- trigonal FrRbHfF₆ (P3m1): DFT-r2SCAN E_f -3.68 eV/atom
- monoclinic nickelic oxide (C2/m): DFT-r2SCAN E_f -0.99 eV/atom; vs experiment: Ni2O3 (phase not stated): formation enthalpy -489.5 kJ/mol